Within r²SCAN+rVV10, antimony selenide bromide (space group Pnma) is found to have an electron density of states mass of 1.1 m_e, an effective density of conduction states at 300 K of 2.8e+19 per cm³, a distance to the next conduction band of 0.00 eV, a hole mass of 0.87 m_e, a hole density of states mass of 1.3 m_e and an effective density of valence states at 300 K of 3.7e+19 per cm³.